AlGaO2 [R-3m, #166], -2.4% [1-100] uniaxial strain by HSE06 hybrid DFT (remark: doubtful) => theoretical band gap 0.83 eV
InTl2KBr4 [P2/m, #10] by DFT (PBEsol) => volume 35.0 Å³ per atom